First-principles data

Cu2CdSnSe2S2 (Fmm2) by r²SCAN -> elastic modulus c11 113 GPa, elastic modulus c12 34.6 GPa, elastic modulus c13 54.4 GPa, elastic modulus c22 103 GPa, elastic modulus c23 56.2 GPa, elastic modulus c33 84.1 GPa